DFT results

luzonite-type Ga3AlAs4, at a pressure of 6 GPa by r2SCAN meta-GGA => static dielectric constant 11.6
CdZnS2 (space group P3m1, #156) by HSE06@PBE => theoretical smallest direct gap 2.425 eV
zirconium(IV) selenide (space group P21/c, #14) by r2SCAN+D3(BJ) => formation energy -1.49 eV/atom
In3As2Sb (space group Imm2, #44) by DFT (PBEsol) => volume 30.3 Å³/atom
fluorite-type PtSn2 (space group Fm-3m, #225) by DFT-LDA (remark: doubtful: it includes the strain energy of another functional's geometry) => formation energy -0.44 eV/atom
KLaO2 (space group R-3m, #166) by DFT-LDA => hole mass (harmonic mean over directions) 1.501 m_e
MgSn5O6 (space group P4mm, #99), +0.8% equibiaxial strain in (001) by MS2 => electron effective mass 0.35 m_e
MnCoNi2 (space group Pmmm, #47), uniaxially strained by +1.5% along [010], zero transverse strain by DFT (PBE) => mean distance to the nearest neighbour 2.486 Å, shortest distance from Co to its first shell of neighbours 2.525 Å, longest distance from Co to its first shell of neighbours 2.556 Å
InB3N4 (space group Imm2), at 3 GPa by r2SCAN+rVV10 => volume 10.5 Å³/atom
spinel nickel orthogermanate by DFT (PBEsol) => hole mass (harmonic mean over directions) 1.623 m_e, largest spin moment on one atom 1.538 μB [measured: ordered moment = 2.2 μB (spinel, for Ni, neutron diffraction)]
1T-PtS2 (space group P-3m1), -3.6% biaxial strain in the (0001) plane by rev-vdW-DF2 => energy relative to the unstrained cell 30.80 meV/atom, mean in-plane stress, positive in tension -7.224 GPa
CuGaSeTe (space group Cc, #9), -1% equibiaxial strain in (100) by PET-OMAD-S (machine-learned potential) => energy relative to the unstrained cell 1.707 meV/atom, mean in-plane stress, positive in tension -1.168 GPa